{"compound": "Ti(OEt)4 adsorbed on bare Cu(111)", "system": "0.67 intact molecules per nm²", "method": "vdW-DF2", "remark": "the same calculation in r2SCAN+rVV10 missed its lab check; counts from the monomer, though the vapour can be largely dimers", "adsorption energy (negative if bound) [eV]": -0.90}
{"compound": "Ti adatom on Al-terminated Cmmm Al2Ti(110)", "system": "ideal cut from the bulk, energetically most favorable termination, b longer than a", "method": "GGA-PBEsol", "remark": "the same calculation in r2SCAN missed its lab check on pure metals' adatoms; its lowest form is Ti on Al's site plus Al adatom; a lower path may exist; uses lower magnetic states in which it wasn't relaxed; this ideal face wouldn't be stable in equilibrium", "migration barrier (along [001]) [eV]": 1.36, "activation energy of diffusion, formation plus migration (along [001], stoichiometric crystal at 300 °C) [eV]": 2.12, "migration barrier counted from the lowest metastable state on its path (along [001]) [eV]": 1.15, "saddle-point energy relative to the unreconstructed defect (along [001]) [eV]": 1.12}
{"compound": "a-InGaZnO4 at a low density of 5.24 g/cm³", "system": "In atom (with a share of the trapped electrons; neighbours O at 2.06, 2.11 and 2.13 Å; nearest metal In at 2.86 Å; 5.0 Å from the defect) at interstitial H (charge -1; as a hydroxyl; nearest metals Zn at 2.4 Å, In at 2.6 Å, In at 3.0 Å, Ga at 3.2 Å and Ga at 3.2 Å)", "method": "r2SCAN meta-GGA", "remark": "not checked against measurements; a learned potential made the glass; metals trap two of the electrons, and in HSE06 such forms are almost never as stable as charge +1; includes a lasting rearrangement of the glass; without the cell's charged background, about 0.2 eV higher per unit of positive charge; with the core hole its sign may differ", "initial-state In 1s binding-energy shift (relative to its element's mean in the defect-free film) [eV]": 0.43, "initial-state In 1s binding-energy shift (relative to the same atom without the defect) [eV]": 0.47}
{"compound": "polar orthorhombic Hf0.5Zr0.5O2 (space group 29) with a cation-site Ti fraction of 6.25%", "system": "polar-phase (111) in-plane lattice, ε_∥ = -1%, this phase in its lowest-energy epitaxial orientation, single quasirandom Hf15Zr15Ti2O64 supercell", "method": "r2SCAN+rVV10", "mean Bader charge of Ti [e]": 2.36, "mean Bader charge of Hf [e]": 2.73, "mean Bader charge of Zr [e]": 2.69, "mean Bader charge of O [e]": -1.34}
{"compound": "H-passivated Si(100)-2×1 with each dimer atom bonded to one H", "system": "SiCl4 adsorbed, 1.18 nm² periodic slab model", "method": "ωB97M-V//r2SCAN+rVV10", "remark": "not checked against measurements", "molecular adsorption energy (negative if bound) [eV]": -0.40}
{"compound": "bare Ru(0001)", "system": "reaction Hf(NMe2)4 → Hf(NMe2)3* + NMe2* (Hf(NMe2)4 = tetrakis(dimethylamido)hafnium) at a full inhibitor layer of methanesulfonic acid (bound by MeSO3H → CH3SO3* + ½ H2; 5.7 per nm²), 1.57 nm² cell, gas at 10 Pa", "method": "transition-state theory on optB88-vdW//r2SCAN+rVV10", "remark": "not checked against measurements; a structure isn't fully relaxed; an inhibitor lifts off the surface, over an unknown barrier; from a constrained structure, not a true saddle; includes a rearrangement of the surface; the final products' energy is unknown; the inhibitors move aside, over an unknown barrier; with estimated vibrations", "log10 of the net rate per site in s⁻¹, ignoring competing reactions (150 °C)": -41.8, "log10 of the net rate per site in s⁻¹, ignoring competing reactions (250 °C)": -35.1, "log10 of the net rate per site in s⁻¹, ignoring competing reactions (350 °C)": -30.5}
{"compound": "threefold-coordinated Si with two O and one Si neighbours and an unpaired dangling bond, near the SiO2/Si(110) interface", "system": "1.4 Å into the amorphous SiO2 from interface 1, total charge 0, reaction: Si• + H2O → Si-OH + H", "method": "HSE06 hybrid DFT", "remark": "one path at one site in one model; the released atom ends up bonded, not free; an end point may not be fully relaxed; the path dips below its start; not checked against measurements", "reaction energy (final less initial state) [eV]": -0.53}
{"compound": "dissociative electron attachment to gas-phase Nb(NH2)2 forming NH2⁻ and Nb(NH2)", "method": "B2GP-PLYP-D3(BJ)//ωB97X-D3(BJ)", "remark": "not checked against measurements", "thermochemical threshold energy at 0 K [eV]": 3.43}
{"compound": "In-Ga-Zn oxide (amorphous, 1:3:6 metal atomic ratio)", "system": "O atom (bonded to 4 Zn; 3.39 Å from the defect) at interstitial H (charge -1; as H on metal; nearest metals Zn at 1.7 Å, Zn at 1.7 Å, Zn at 2.9 Å, Ga at 3.0 Å and Zn at 3.3 Å)", "method": "HSE06 on r2SCAN geometries", "remark": "such values missed their lab check; a learned potential made the glass; usually not the lowest form at this charge; includes a lasting rearrangement of the glass", "quadrupole coupling C_Q of ¹⁷O [MHz]": 1.86}
{"compound": "amorphous GaZnO_x (Ga/Zn = 1/1)", "system": "O atom (neighbours Ga at 1.81 Å (which has 3 O), Zn at 1.88 Å (4 O), Zn at 1.93 Å (5 O); 2.7 Å from the defect) at an O vacancy holding one H (charge 0; as H on metal; the missing O was bonded to 2 Ga and 1 Zn; nearest metals Zn at 1.8 Å, Ga at 1.9 Å, Zn at 2.5 Å, Ga at 2.8 Å and Ga at 3.3 Å)", "method": "LAK on r2SCAN geometries", "remark": "a learned potential made the glass; this form is never the stable one in HSE06", "net s spin on the atom (in its PAW sphere) [electrons]": 0.006, "net p spin on the atom (in its PAW sphere) [electrons]": 0.057}
{"compound": "gaseous TiCp(OMe)2⁺", "system": "cation of: (cyclopentadienyl)dimethoxotitanium", "method": "ωB97M-V//ωB97X-D3(BJ)", "ground-state spin multiplicity": 1}
{"compound": "gas-phase reaction IrCp(CO)(OH2) → IrCp(CO) + H2O", "method": "ωB97M-V//PBE0-D3(BJ)", "remark": "not checked against measurements; a ground state's spin is unsure", "bond dissociation enthalpy at 298 K [kJ/mol]": 79.9, "Gibbs energy of reaction at 298 K and 1 bar [kJ/mol]": 34, "Gibbs energy of reaction at 500 K and 1 bar [kJ/mol]": 3, "Gibbs energy of reaction at 700 K and 1 bar [kJ/mol]": -27}
{"compound": "bond scission of adsorbed CH3CH2CH2CH3 that gives CH3CH2CH2CH2* and H* on nickel (111)", "method": "RPBE//rev-vdW-DF2", "remark": "the reactant is unbound in this method, so this means little", "activation barrier from the adsorbed reactant [eV]": 1.04}
{"compound": "O-doped wurtzite Ga0.75Sc0.25N with O on 6.25% of anion sites and charge-compensating vacancies on 2.08% of cation sites", "system": "zero external stress, random alloy modelled by one Ga35Sc12N45O3 SQS", "method": "r2SCAN+rVV10", "mean Born effective charge of Ga (perpendicular to c) [e]": 2.69, "mean Born effective charge of Ga (along c) [e]": 2.77, "mean Born effective charge of Sc (perpendicular to c) [e]": 3.05, "mean Born effective charge of Sc (along c) [e]": 3.35, "mean Born effective charge of N (perpendicular to c) [e]": -2.76, "mean Born effective charge of N (along c) [e]": -2.85}
{"compound": "interstitial H in non-crystalline In-Ga oxide of metal ratio In:Ga = 2:1", "system": "model 5 (180 atoms/cell), Fermi level at E_C, reservoir ½H2", "method": "DD-PBE0", "remark": "a learned potential made the glass; not checked against measurements; includes a lasting rearrangement of the glass", "formation energy at the most stable site (charge -1, as a hydroxyl beside two trapped electrons) [eV]": 0.24}
{"compound": "gas-phase dissociative ionization e⁻ + Si(iPr)Cl3 → Si(iPr)Cl2⁺ + Cl + 2 e⁻", "method": "B2GP-PLYP-D3(BJ)//ωB97X-D3(BJ)", "remark": "not checked against measurements", "thermochemical threshold energy at 0 K [eV]": 11.80}
{"compound": "intermediate of the gas-phase ligand exchange Rh(C2H4)2Cp + AlCl3 → Rh(C2H4)2Cl + AlCpCl2", "system": "spin singlet, original and newly formed bonds coexisting", "method": "r2SCAN-D4//ωB97X-D3(BJ)", "remark": "not checked against measurements", "enthalpy at 298 K relative to the separated reactants [kJ/mol]": -21.3}
{"compound": "CuGe6Y2", "space_group": "Amm2", "system": "geometry optimized at the r²SCAN level, axis convention b < a < c", "method": "HSE06 + Boltzmann transport with a constant mean free path", "remark": "not checked against measurements", "transverse orbital magnetoresistance Δρ/ρ (averaged over three axes, with field times mean free path at 100 T nm) [%]": 3.1, "transverse orbital magnetoresistance Δρ/ρ (averaged over three axes, with field times mean free path at 1000 T nm) [%]": 83, "longitudinal orbital magnetoresistance Δρ/ρ (averaged over three axes, with field times mean free path at 100 T nm) [%]": 1.1, "longitudinal orbital magnetoresistance Δρ/ρ (averaged over three axes, with field times mean free path at 1000 T nm) [%]": 16}
{"compound": "low quartz (O2Si)", "system": "point defect Au_Si, overall spin moment 1 μB when the defect charge is -2, 0 μB when it is -3, metastable arrangement when it is -2", "method": "HISS", "remark": "an unsure charge correction; this method missed its lab check", "transition level above valence band (-2/-3) [eV]": 7.52, "transition level below conduction band (-2/-3) [eV]": 1.45}
{"compound": "(0001)-oriented α-Al2O3 with a hydroxylated surface (15.3 bridging OH sites/nm²)", "system": "band of the rock of CH3 bonded to N (mixed with the bend of OH bonded to two Al; the 2nd highest in wavenumber of 3 such; 2 modes per cell) at the reacting site after the step O-H* + SiMe2(NMe2)2 → O-SiMe2(NMe2)* + HNMe2, slab model with a cell area of 1.4 nm²", "method": "r2SCAN+rVV10", "remark": "such values missed their lab check in r2SCAN+rVV10; the product may have lower forms", "harmonic wavenumber of the band's lowest mode [cm-1]": 1156, "harmonic wavenumber of the band's highest mode [cm-1]": 1180}
{"compound": "initially bare W(110), then modified (added Cl: 7.1 per nm²)", "system": "recoil ejection of Cl from the surface, kick along the outward normal to the Cl atom, which has 3 Cl-W bonds to the surface and is outermost, 0.85 nm² cell at 0 K, one trajectory after a recoil of 4.3 eV", "method": "r2SCAN molecular dynamics", "remark": "the fragment may still share charge with the slab where its flight was stopped", "kinetic energy of the Cl along the normal (at 10.65 fs) [eV]": 3.71, "kinetic energy of the Cl along the normal (at 23.43 fs) [eV]": 2.74, "kinetic energy of the Cl along the normal (at 38.42 fs) [eV]": 1.95, "kinetic energy of the Cl along the normal (at 53.03 fs) [eV]": 1.46, "kinetic energy of the Cl along the normal (at 73.34 fs) [eV]": 1.09, "kinetic energy of the Cl along the normal (at 96.33 fs) [eV]": 0.89}
{"compound": "uncovered (111) face of aluminum", "system": "surface Al atom (bonded to 12 Al; 2.3 Å below the surface's top heavy atom; one of 16 alike)", "method": "r2SCAN+rVV10", "shortest bond length Al-Al [Å]": 2.80, "longest bond length Al-Al [Å]": 2.83}
{"compound": "the first transition state in the aqueous cleavage of the Si-N bond of Si(NHSiH3)2F-NHSiH3 (a cluster model of silicon nitride) by H2O2 (keeping its O-O bond)", "system": "3 further explicit waters, etchant at 1 mol/L, associative path; at this point: Si-O forms and H transfer", "method": "B3LYP-D4/C-PCM", "Si-N distance (bond to the leaving group) [Å]": 1.732, "magnitude of the imaginary frequency [cm-1]": 466, "Si-O distance (forming bond) [Å]": 1.973, "angle between the forming bond and the bond to the leaving group [degrees]": 85}
{"compound": "H3PO4-assisted Si-O hydrolysis step in aqueous etching of SiO2 (modeled by the SiF3-OSiH3 cluster)", "system": "with 3 extra explicit water molecules and 1 M etchant, via an associative route", "method": "ωB97M-V/SMD//B3LYP-D4", "remark": "this method missed its lab check", "Gibbs energy of the reactant complex relative to the separated reactants (25 °C) [kJ/mol]": 18.3, "Gibbs energy of the first transition state relative to the separated reactants (Si-O forms, 25 °C) [kJ/mol]": 40.1, "Gibbs energy of the first intermediate relative to the separated reactants (adduct, 25 °C) [kJ/mol]": 18.3, "Gibbs energy of the second intermediate relative to the separated reactants (adduct, 25 °C) [kJ/mol]": 25.8, "Gibbs energy of the third intermediate relative to the separated reactants (adduct, 25 °C) [kJ/mol]": 29.3, "Gibbs energy of the fourth transition state relative to the separated reactants (Si-O breaks, 25 °C) [kJ/mol]": 46.7}
{"compound": "NH3(ads) → NH2(ads) + H(ads) on CoAl(110) with mixed Al/Co termination", "method": "r2SCAN+rVV10//rev-vdW-DF2", "remark": "the same calculation in rev-vdW-DF2 missed its lab check; the slab's lower magnetic state isn't used", "activation barrier from the adsorbed reactant [eV]": 0.95, "energy of the transition state relative to the gas-phase reactant [eV]": -0.17}
{"compound": "AlAs", "system": "point defect H_As, uncharged, H shifted off its lattice site, akin to an interstitial next to a vacancy, 1E20 defects per cm³", "method": "HSE06 (partly with r2SCAN force constants) + T-matrix and Boltzmann transport", "remark": "the same calculation in r2SCAN missed its lab check", "lattice thermal conductivity at 300 K (free paths limited by boundaries to 20 nm) [W/(m K)]": 6.22, "lattice thermal conductivity at 300 K (free paths limited by boundaries to 100 nm) [W/(m K)]": 11.3, "lattice thermal conductivity at 300 K (free paths limited by boundaries to 1000 nm) [W/(m K)]": 18.2}
{"compound": "two H trapped at one O vacancy in amorphous In–Ga–Zn–O with an In:Ga:Zn cation ratio of 2:1:2", "system": "site-averaged", "method": "HSE06 (relaxed in HSE06)", "remark": "a learned potential made the glass; not checked against measurements", "reaction energy per H of filling the vacancy from H2 gas (negative if favourable) (charge 0 when empty and 0 when filled, Fermi level at the conduction band minimum) [eV]": 0.17, "reaction energy per H of filling the vacancy from H2 gas (negative if favourable) (charge +2 when empty and 0 when filled, Fermi level at the conduction band minimum) [eV]": 0.17}
{"compound": "C–Si bond scission of adsorbed SiC to C* and Si* on Rh(211)", "method": "harmonic transition-state theory on rev-vdW-DF2", "remark": "this method missed its lab check on barriers", "log10 of the forward rate constant in s⁻¹ (200 °C)": 8.7, "log10 of the forward rate constant in s⁻¹ (300 °C)": 9.5, "log10 of the forward rate constant in s⁻¹ (400 °C)": 10.1, "log10 of the backward rate constant in s⁻¹ (300 °C, per site at unit coverages)": 0.6}
{"compound": "clean (-111)-oriented monoclinic ZrO2 surface", "system": "F atom (bonded to Zr of the surface) of reacted XeF2 (split into Xe (on Zr) and 2 × F (on Zr)), adsorbed at an areal density of 0.75/nm²", "method": "r2SCAN ΔSCF on r2SCAN+rVV10 geometries", "remark": "not checked against measurements; other products may be lower", "core-level F 1s binding-energy shift (relative to F bonded to Xe in gaseous XeF2) [eV]": -2.67, "initial-state part of the F 1s shift (relative to F bonded to Xe in gaseous XeF2) [eV]": -1.58, "final-state (screening) part of the F 1s shift (relative to F bonded to Xe in gaseous XeF2) [eV]": -1.09}
{"compound": "amorphous HfO2 with 6.7×10¹⁴ OH/cm²", "system": "reaction [C4H4N]* + HfCp(NMe2)3 → NMe2* + [C4H4N]Hf(C5H5)(NMe2)2 (HfCp(NMe2)3 = (cyclopentadienyl)tris(dimethylamido)hafnium) at a full inhibitor layer of pyrrole (bound by pyrrole + OH* → C4H4N* + H2O; 3.3 per nm²), less one molecule per cell,, 1.19 nm² supercell, gas pressure 10 Pa", "method": "transition-state theory on HSE06-D3(BJ)//r2SCAN+rVV10", "remark": "not checked against measurements; from a constrained structure, not a true saddle; one patch of a glass that a learned potential made; with estimated vibrations", "log10 of the net rate per site in s⁻¹, ignoring competing reactions (150 °C)": -5.8, "log10 of the net rate per site in s⁻¹, ignoring competing reactions (250 °C)": -3.5, "log10 of the net rate per site in s⁻¹, ignoring competing reactions (350 °C)": -3.7}
{"compound": "polar o-phase of HfO2 (space group Pca2_1) doped with Ta at 12.5% of cation sites and charge-balanced by vacancies on 3.12% of cation sites", "system": "zero external stress, random alloy modelled by one Hf27Ta4O64 SQS", "method": "r2SCAN meta-GGA", "remark": "not checked against measurements", "Hill bulk modulus [GPa]": 200, "Hill shear modulus [GPa]": 110}
{"compound": "F⁻-induced Si–H bond scission in the SiGe model cluster Si(GeH3)(SiH3)2–H in water", "system": "with 3 extra explicit water molecules and 1 M etchant, via an associative route", "method": "r2SCAN-D4/SMD//B3LYP-D4", "remark": "this method missed its lab check", "Gibbs energy barrier at 25 °C (largest rise from the reactants or any minimum reached first) [kJ/mol]": 114.8, "log10 of the Eyring rate per bond in s⁻¹ (25 °C, 1 mol/L of etchant)": -7.3}